Computed values

crystal	space group	system	functional	remark	result
isolated Ru adatom at the A step of stepped Pd(111) (square microfacet)	-	-	GGA-PBEsol	the same calculation in r2SCAN+rVV10 missed its lab check on metal adatoms; one such structure, met by chance	adsorption energy referenced to the free atom, for the incorporated or reconstructed state -6.419 eV
perovskite CaTiO3 supercell of 8 formula units with 1 Ti replaced by Sc and 1 H added interstitially	-	lowest arrangement found, stress-free, space group P1, pseudocubic axes a ≤ b ≤ c	r2SCAN+rVV10	not checked against measurements; includes local shifts around the defects	average Ti polar off-centering along a 0.016 Å; b component of the average Ti polar displacement 0.001 Å; average polar displacement of Ti along c 0.075 Å
rutile SnO2	P42/mnm	In on Sn's site next to interstitial H, charge +1, spin 1/2, about C1 symmetry, nucleus: Sn with 6 O at 2.04 to 2.09 Å, 4.91 Å from the atom with the most spin	DD-PBE0 on HSE06 geometries	-	net spin within the atom's Voronoi cell 0.000 electrons
amorphous Ga-Zn-O with Ga:Zn = 1:1	-	O atom (bonded to 2 Ga and 1 Zn; 3.41 Å from the defect) at an O vacancy holding one H (charge +1; as H on metal; the missing O was bonded to 3 Ga; nearest metals Ga at 1.9 Å, Ga at 2.4 Å, Ga at 2.8 Å, Zn at 2.9 Å and Zn at 3.4 Å)	r2SCAN meta-GGA	not checked against measurements; a learned potential made the glass; without the cell's charged background, about 0.2 eV higher per unit of positive charge; with the core hole its sign may differ	initial-state O 1s core-level binding energy shift relative to the O average in the defect-free film -0.05 eV; defect-induced initial-state shift in the O 1s binding energy of the same atom 0.03 eV
amorphous phase of In-Ga-Zn-O with 2:1:3 cation stoichiometry	-	O atom (bonded to 4 Zn; 3.54 Å from the defect) at an O vacancy holding two H (charge +2; as one H on metal and a hydroxyl; the missing O was bonded to 3 In and 1 Zn; nearest metals In at 2.1 Å, In at 2.1 Å, Zn at 2.5 Å, In at 2.6 Å and Zn at 3.2 Å)	r2SCAN meta-GGA	such values missed their lab check; a learned potential made the glass; the sign means little, as η is near 1	¹⁷O quadrupolar coupling constant C_Q -1.63 MHz; EFG asymmetry parameter η 0.98
bare monoclinic HfO2(-111)	-	reaction ZrCp(NMe2)3 → Zr(C5H5)(NMe2)2* + NMe2* (dissociative adsorption), 1.31 nm² cell	rev-vdW-DF2//r2SCAN+rVV10	r2SCAN+rVV10 missed its lab check on barriers; a more strongly bound state lies off this path	E_a from the adsorbed state 0.69 eV; energetic span of the reaction path (largest rise from any state to a later one) 0.69 eV
theta-aluminum oxide	-	complex of a Mg atom occupying an Al lattice site and a F atom occupying an O lattice site, charge -1, spin 1/2, on the O site with 3 Al at a mean 1.83 Å and the Al site with 6 O at a mean 1.93 Å, about C1 symmetry	r2SCAN on HSE06 geometries	this charge is never the stable one	combined contribution of all aluminum atoms to the net spin magnetisation 0.54 electrons; combined contribution of all fluorine atoms to the net spin magnetisation 0.08 electrons; combined contribution of all magnesium atoms to the net spin magnetisation 0.02 electrons; combined contribution of all oxygen atoms to the net spin magnetisation 0.36 electrons
zinc-blende GaAs	F-43m	Se on As's site next to a vacancy of As, net spin 0 μB at charge 0 and 1 μB at charge -1	HSE06 hybrid DFT	one charge is never the lowest (negative U); the same atoms are lower as another defect; it has rearranged away from the named sites	ΔQ (0/-1) 16.59 amu^½ Å; max. atomic displacement, 0/-1 1.62 Å
galena (lead(II) sulfide)	Fm-3m	Pt atom occupying a Pb lattice site, with the pure elements as reservoirs	HSE06 hybrid DFT	a hybrid suits this metal reservoir poorly; not checked against measurements	E_form (E_F at midgap) 1.52 eV; equilibrium charge state for a mid-gap Fermi level -2 e; E_f(q = +2, E_F = E_VBM) 1.43 eV; E_f(q = 0, E_F = E_VBM) 1.54 eV; E_f(q = -2, E_F = E_VBM) 2.32 eV
HfZrO4	Pc	Ga on Hf's site next to W on Hf's site, polar orthorhombic phase, Hf and Zr in alternate (001) planes, charge +1, atom: O with 1 Ga at 2.07 Å, 1 W at 2.18 Å and 2 Zr at 2.18 to 2.39 Å, 2.1 Å from the defect	HSE06 ΔSCF on r2SCAN geometries	such values missed their lab check	ΔE_B(O 1s) relative to the same site in the perfect lattice 0.06 eV; ΔE_B(O 1s) relative to the perfect-crystal O site average 0.29 eV
substitutional Ga on the Si site near the interface of Si3N4 on the polar faces of GaN	-	4.0 Å into the amorphous Si3N4 from interface 1, the Ga face, (0001), of GaN against Si3N4, at a site bonded to 4 N	r2SCAN meta-GGA	one site in one model; one charge is only metastable; the same calculation in HSE06 missed its lab check	trap energy E_T − E_V for the 0/-1 transition, with respect to the GaN valence band -0.74 eV
ZnO (wurtzite), Sc content 12.5% of cation sites, compensating cation vacancies 6.25% of cation sites	-	stress-free, one quasi-random Zn39Sc6O48 cell	r2SCAN meta-GGA	the same calculation in r2SCAN+rVV10 missed its lab check	in-plane optical dielectric constant (perpendicular to c) 4.00; ε_∞ parallel to c 4.06
C54 TiSi2(001)/TiN(111) (Ti-terminated) coincidence interface with Co at a substitutional Si site	-	one solute atom per 1.38 nm², matched at 7:19 surface cells, rotated by 4.2°, TiN strained by -3.1% and -3.6%, with a the shortest axis and c the longest	r2SCAN meta-GGA	this method missed its lab check; an idealized interface, with no sites tried inside the TiN; may depend strongly on the coverage; the host has moments that may be an artifact; the interface was relaxed in a higher electronic state; the conductor would break within itself first	solute-induced change in the work of separation per solute atom in the Rice-Wang model, solute on the TiSi2 side after fracture (negative = embrittling) -0.36 eV; change in work of separation per unit area, solute on the TiSi2 fracture surface -0.04 J/m^2
MgO	Fm-3m	Ga on Mg's site, charge +1	PBEsol (partly with r2SCAN force constants) + T-matrix	not checked against measurements; the defect's scattering is probably a little low; a charged defect's resonance can depend on the cell's size	frequency of the lowest phonon-scattering resonance, sharp or broad, determined from scattering phase shifts 5.9 THz
α-quartz silica	P3_221	complex of a native O interstitial and a Sn atom occupying a Si lattice site, in its lowest form at each charge	r2SCAN meta-GGA	not checked against measurements	lowest eigenvalue of the elastic dipole tensor in charge state 0 (positive for lattice expansion) 2.3 eV; intermediate eigenvalue of the elastic dipole tensor in charge state 0 (positive for lattice expansion) 6.2 eV; P_1 in the 0 charge state (elastic dipole principal values ordered P_1 ≥ P_2 ≥ P_3, positive for dilatation of the crystal) 11.0 eV
amorphous In2O3	-	O atom (bonded to 4 In; 3.55 Å from the defect) at an O vacancy (charge 0; the missing O was bonded to 4 In; nearest metals In at 2.0 Å, In at 2.1 Å, In at 2.3 Å, In at 2.8 Å and In at 3.4 Å)	r2SCAN meta-GGA	not checked against measurements; a learned potential made the glass; the structure isn't a minimum in HSE06; it may ionize in a larger cell; with the core hole its sign may differ	initial-state O 1s core-level binding energy shift relative to the O average in the defect-free film 0.34 eV; defect-induced initial-state shift in the O 1s binding energy of the same atom 0.16 eV